HSE predicts that ordered W0.5Mo0.5O3 in Pc has a calculated E_gap of 3.08 eV.
Experiment gives Na2W4O13 (P-1) a band gap of 3.1 eV. r²SCAN predicts that Na2W4O13 in P-1 has a calculated E_gap of 2.32 eV.
r²SCAN predicts that a (11-3)-oriented surface of ScZrCu2As3 in P2_1/m has a γ_surf of 0.71 J/m².
r²SCAN predicts that CoMoN2 in P6_3/mmc has a density of 7.96 g/cm3, an energy relative to the most stable decomposition products of -24 meV/atom and an E_coh of 5.34 eV per atom.